Compound; Space group; Functional; B0 [GPa]
Cu2IrNi2; I4/mmm, #139; PET-OMat-S (machine-learned potential); 193